Computed values

r2SCAN+rVV10 run on DyNi2In (space group Pmma) finished: formation energy from the elements = -0.5 eV atom⁻¹
G0W0 with spin-orbit coupling run on KTeF5 (space group Pbcm) finished: calculated bandgap energy = 9.1 eV
r2SCAN+rVV10 run on ScTiSb (space group P4/nmm) finished: net magnetic moment μ = 0.0 μ_B/atom
Boltzmann equation in r2SCAN run on Sc2MoO6 (space group P42/mnm) finished: coherence fraction κC/(κP + κC) at room temperature from r2SCAN BTE calculations = 11.44 %, ratio of κL in the most conductive direction to that in the least conductive at room temperature (Boltzmann transport, r²SCAN) = 1.04, lowest directional κL at room temperature (r2SCAN, phonon BTE) = 7.03 W/m·K, average frequency-normalised phonon linewidth at room temperature (Boltzmann transport, r2SCAN) = 3.85 %, BTE-calculated mean phonon thermal conductivity κph at room temperature using the r²SCAN functional = 7.13 W/m·K
r²SCAN run on TiNb5C5 (space group C2/m) finished: incompressibility = 269 GPa
r²SCAN run on SrCoGa4 (space group Pmma) finished: rms electron velocity at the Fermi level = 5.32 10⁵ m/s, ωp,a = 3.74 eV, ωp,b = 4.13 eV, plasma frequency for light polarized along c = 3.16 eV
DD-RSH-CAM with spin-orbit coupling run on TiSn2O6 (space group P42/mnm) finished: calculated DD-RSH-CAM Eg(min. direct) − Eg(fundamental) = 0.00 eV
r2SCAN+rVV10 run on CaMgBi (space group I4/mmm) finished: red-green coordinate a* minus yellow-blue coordinate b* = 0.3
r2SCAN+rVV10 run on WRu2 (space group I41/amd) finished: net magnetic moment μ = 0.0 μ_B/atom
r2SCAN with the coupling to phonons run on Ti5NbC5 (space group C2/m) finished: γ (r2SCAN, with SOC correction if any) = 11.08 mJ/(mol K²)
HSE06 run on EuIr4In2Ge4 (space group I-42m) finished: calculated minimum direct band gap = 0.81 eV
strained cells' stresses (r2SCAN) run on AgZn2GaSe4 (space group I-42m) finished: longitudinal elastic constant supplied to AMSET = 94 GPa
r2SCAN, from the Fermi surface run on Sc5Se4 (space group I4/m) finished: average Drude plasma frequency = 1.93 eV
r²SCAN run on ErZn2 (space group Imma) finished: photon-energy span of the hyperbolic band = 0.00 eV, CIELAB chroma C*ab = 11, CIE 1976 lightness (L*) = 78.5, redness (a*) = 1, CIE b* = 11, minimum principal-axis plasma energy ħω_p,min = 3.90 eV
HSE06 with spin-orbit coupling, on the junction's k-mesh run on pyrochlore indium germanate finished: calculated junction material's electronic gap including spin–orbit effects = 3.09 eV
r²SCAN run on wolframite InTaO4 (space group P2/c), gap: HSE06, wavelength: 589, thickness: 500 finished: calculated Kane energy parameter of the lowest vertical band-to-band transition = 0.18 eV